At the optB88-vdW//rev-vdW-DF2 level, an adlayer of CH3 on the Si termination of CoSi2(111) (slab area 1.12 × 10⁻¹⁴ cm² per cell) (remark: not checked against measurements; the surface itself rearranges; lies above a mixture of thinner and denser layers in rev-vdW-DF2; the thin slab's top layer has slid) shows an E_ads per adsorbate at 5.4 nm⁻² (average, negative = bound) of -2.35 eV.